C11b MoSi₂ (112)[11̄0] symmetric tilt GB with P on Mo sites, 1.22 solute atoms per nm²
functional: r²SCAN
shortest P-Si distance: 2.41 Å
shortest P-Mo distance: 2.46 Å
expansion normal to the boundary, relative to the clean one: 0.08 Å

P substitutionals on Ti sites at the (113) TB in C54 TiSi₂, 2.79 solute atoms per nm², with a the shortest axis and c the longest
functional: r²SCAN
shortest P-Si distance: 2.47 Å
shortest P-Ti distance: 2.53 Å
Bader charge of the P solute: -0.96 e
expansion normal to the boundary, relative to the clean one: -0.06 Å